Crystal, Symmetry, System, Functional, Remark, Surface energy referenced to the bulk and molecular H₂ [J/m^2]
zinc blende Si₀.₅Ge₀.₅(110), -, "5.9 Å film, hydrogen-capped", GGA-PBE, -, 0.230
C, Fd-3m, "(111) surface, 4.1 Å film, hydrogen-capped", r2SCAN meta-GGA, -, -0.946
R8 germanium(112̄0), -, "6.2 Å film, hydrogen-capped", GGA-PBE, doubtful: it includes the strain energy of another functional's geometry, 0.513
hexagonal diamond Si, P63/mmc, "(10-10) surface, 16.7 Å film, hydrogen-capped", DFT-LDA, doubtful: it includes the strain energy of another functional's geometry, 0.015
SnSi₂Ge₃(010), Imm2, "6.1 Å film, hydrogen-capped", PET-OMat-S (machine-learned potential), -, 0.157
ordered Sn₀.₅Ge₀.₅(0001), R3̄m, "7.2 Å film, hydrogen-capped", DFT-LDA, -, 0.291
Si₃GeSn₂(010), Cm, "8.2 Å film, hydrogen-capped", GGA-PBE, -, 0.162
diamond cubic tin(110), -, "9.3 Å film, hydrogen-capped", PET-OMAD-S (machine-learned potential), -, 0.497